Simulation summary

We ran GGA-PBEsol on caesium lead bromide (space group I4/mcm, #140) (remark: without LO-TO splitting) and found that its highest zone-center phonon is 155 cm-1. We ran LDA (VWN) on Ba3CdO4 (space group Cmmm) (on the lattice of Ba3SrO4) and found that its calculated smallest direct gap is 1.386 eV.